First-principles data

Task: estimate the r²SCAN result for KBi7Cu7RuO8Se8 (Pm).
Answer: ρ_calc 8.06 g/cm³, decomposition energy (negative if stable) 38 meV per atom and crystal binding energy relative to isolated atoms 3.65 eV per atom